{"compound": "Zr3Cl4F2", "system": "2D sheet, uniaxial strain of +0.75% in the sheet plane, transverse to the shortest primitive vector", "method": "PW91", "IP [eV]": 4.10}
{"compound": "WTe2", "system": "sheet, +1.5% biaxial strain in its plane", "method": "HSE06@PBE", "remark": "doubtful: the step to a band edge, which was taken from another method's bands, may not hold here", "IP [eV]": 4.89}
{"compound": "WSeS", "system": "sheet", "method": "DFT-PBE", "remark": "doubtful", "IP [eV]": 5.22}
{"compound": "PtSe2 (platinum diselenide)", "system": "2D sheet, at the lattice parameters of HfSe2", "method": "DFT-PBE", "IP [eV]": 5.73}
{"compound": "Hf3S5Se", "system": "2D sheet", "method": "DFT (r2SCAN)", "IP [eV]": 6.44}
{"compound": "ordered Hf0.4Zr0.2Ti0.4S2", "system": "2D sheet", "method": "hybrid DFT (HSE06)", "IP [eV]": 6.61}
{"compound": "CdMnCl4", "system": "2D sheet, +1.2% equibiaxial in-plane strain", "method": "DFT-PBEsol", "IP [eV]": 6.25}
{"compound": "ordered GaSe0.5S0.5", "system": "2D sheet, +1% equibiaxial in-plane strain", "method": "DFT-PBE", "IP [eV]": 5.94}